Experiment gives TiO2 (P42/mnm) a smallest direct gap of 3.2 eV (rutile). At the GW (G0W0 from LDA) level, rutile titanium dioxide shows a calculated smallest direct gap of 3.116 eV.

At the HSE06@PBE level, HAlO2 in Cmc21 shows a calculated band gap of 7.22 eV.

According to DFT (PBEsol), tetragonal Sr<sub>4</sub>MoFe<sub>3</sub>O<sub>12</sub> in P4/mmm, No. 123 (uniaxial strain ∥ [100]: +1.5%) has a volume of 11.5 Å³/atom.

According to DFT (PBE), orthorhombic SnGeO<sub>2</sub>Se<sub>2</sub> in Cmmm, No. 65 has a density of 5.907 g/cm³, a mean distance to the nearest neighbour of 2.191 Å, a lattice constant a of 6.504 Å, a lattice constant b of 9.114 Å, a lattice constant c of 3.616 Å and a mean distance from the Se site to its 3 nearest neighbours of 2.616 Å.

According to HSE06@PBE, Sn2HfGeSi2N8 in Cm has a calculated smallest direct gap of 2.231 eV.

At the DFT (PBEsol) level, Sr2TiPbO6 in P4/mmm (remark: doubtful) shows a hole mass (harmonic mean over directions) of 0.578 m_e.

According to rigid-ion Morse (force field), TiSiO4 in P-6m2 (-0.5% uniaxial strain along [11-20]) has an energy relative to the unstrained cell of 0.154 meV/atom and a uniaxial stress, positive in tension of -0.488 GPa.

At the DFT (PBE) level, tetragonal Sr<sub>3</sub>Ti<sub>2</sub>ZrO<sub>9</sub> in P4/mmm, No. 123 shows a volume of 13.0 Å³/atom.